Simulation summary

Ruthenium substituting for carbon in β-silicon carbide (neutral) was studied in hybrid DFT (HSE06) (remark: from a small supercell, whose images affect the defect strongly), where its on-site force constant of Ru (in any direction) equals 26.6 eV/Å².
The ligand transfer F* + HCl → Cl* + HF, which hands Cl to a top Al atom (originally bonded to 5 F) on amorphous AlF₃ model (1.39 nm² cell) was studied in r2SCAN+rVV10 (remark: one site of one small amorphous model), where its zero-point correction to the activation barrier (from the adsorbed state) equals -0.06 eV, its zero-point correction to the transition-state energy (relative to the separated reactants) equals 0.01 eV, its zero-point correction to the adsorption energy before reaction equals 0.07 eV and its zero-point correction to the reaction energy (from the separated reactants to the separated products) equals 0.04 eV.